{"formula": "HZO", "sg": "P4̄m2, no. 115", "case": "V_Zr⁰ center, vs. pure elements, 24 atoms/cell", "xc": "PBE", "formation energy [eV]": 15.93}
{"formula": "beta-germanium nitride", "sg": "P6₃/m, no. 176", "case": "V_Ge⁰ center, in the germanium-rich limit, using a cell of 28 atoms", "xc": "MACE-MPA-0 (machine-learned potential)", "formation energy [eV]": 8.64}
{"formula": "LaYH₆O₆", "sg": "P6̄, no. 174", "case": "Oᵢ⁰ center, vs. pure elements, 28 atoms/cell", "xc": "r²SCAN", "formation energy [eV]": 0.61}
{"formula": "W₂MoN₃", "sg": "R32, no. 155", "case": "Bᵢ⁰ center, vs. pure elements, 24 atoms/cell", "xc": "PBEsol", "formation energy [eV]": 3.51}
{"formula": "Zn₄SSeTe₂", "sg": "P4̄2m, no. 111", "case": "Te_S⁰ center, vs. pure elements, 32 atoms/cell", "xc": "MACE-MPA-0 (machine-learned potential)", "formation energy [eV]": 0.38}
{"formula": "HfZrC₂", "sg": "R3̄m, no. 166", "case": "Zr_Hf⁰ center, vs. pure elements, 28 atoms/cell", "xc": "LDA", "remark": "doubtful: it includes the strain energy of another functional's geometry", "formation energy [eV]": 0.13}
{"formula": "InGaTe2", "sg": "R-3m", "case": "neutral Te-on-In antisite, 28-atom cell, from the pure elements", "xc": "PBEsol", "formation energy [eV]": 0.74}
{"formula": "rutile-type zinc fluoride", "case": "Oᵢ⁰ center, in the zinc-rich limit, using a cell of 24 atoms", "xc": "LDA", "remark": "doubtful: it includes the strain energy of another functional's geometry", "formation energy [eV]": 2.37}
{"formula": "Ag₃In", "sg": "P3̄m1, no. 164", "case": "V_Ag⁰ center (next to 9 Ag and 3 In), in the silver-rich limit, using a cell of 36 atoms", "xc": "r²SCAN", "formation energy [eV]": 0.72}
{"formula": "Ag3O4", "sg": "P21/c", "case": "neutral O interstitial, 28-atom cell, Ag-rich", "xc": "PET-MAD-S 1.6 (machine-learned potential)", "formation energy [eV]": 1.43}
{"formula": "In₃AsSb₂", "sg": "Cm, no. 8", "case": "As_Sb⁰ center, +2.25% biaxial (001) strain, 30-atom supercell, elemental reference states", "xc": "LDA", "remark": "doubtful: it includes the strain energy of another functional's geometry", "formation energy [eV]": -0.08}
{"formula": "Ag₂Ti₂SiGe", "sg": "Pmn2₁, no. 31", "case": "V_Ti⁰ center (7-fold site), vs. pure elements, 24 atoms/cell", "xc": "r²SCAN", "formation energy [eV]": 1.74}